First-principles data

rhombohedral SnZn₄Se₄Te in R3m by DFT-LDA -> density of states within about 0.2 eV of the Fermi energy 0.126 states/eV per atom
Mg4NiSTe4 in I-4 by DFT (r2SCAN) -> formation energy from the elements -0.89 eV/atom
orthorhombic ScWNi in Imma by DFT (PBEsol) (remark: doubtful) -> mean nearest-neighbor separation 2.674 Å, unit-cell edge length c 7.334 Å
Pt3In in I4/mmm by DFT (PBEsol) -> ΘD (elastic) 234.7 K [observed: Pt3In (Cu3Au type, Pm-3m): Debye temperature 272 K (calorimetric, extrapolated to 0 K)]
tetragonal Pt₈Cu in I4/mmm, with the lattice vectors of Rh₈Cu by DFT-LDA -> density of states within about 0.2 eV of the Fermi energy 1.119 states/eV per atom
Mo2Co2Al in Immm by EAM (force field) (remark: doubtful: the cell is unstable against strain in DFT) -> incompressibility 191 GPa
MoO3-II in P21/m, -0.5% biaxial strain in the (001) plane by M06 -> photon energy at which the absorption coefficient reaches 10 μm⁻¹ 5.169 eV, reflectance at 589 nm 15.41 %, n at 589 nm 2.293, optical extinction coefficient at a wavelength of 589 nm 0.000, n at 193 nm 3.159, optical extinction coefficient at a wavelength of 193 nm 1.351 [observed: unstrained MoO3 (Pnma): refractive index 2.3]
rhombohedral NaScPb₂O₆ in R3 by DFT (r2SCAN) -> electron band mass 0.41 mₑ
monoclinic C₇H₅Bi in Pc by HSE06+D3 -> average volume per atom 12.3 A^3/atom
monoclinic PtAgO₂ in P2/m by DFT (r2SCAN) -> incompressibility 141 GPa
cubic VPt₇ in Fm3̄m, at a pressure of 8 GPa by DFT (PBEsol) (remark: doubtful) -> net magnetic moment μ 0.14 μB/atom
triclinic C₁₀H₂₄Cu₂N₄O₈ in P1̄, at a pressure of 2 GPa by HSE06+D3(BJ) (remark: not the ground state) -> maximum atom-resolved spin moment 0.688 μ_B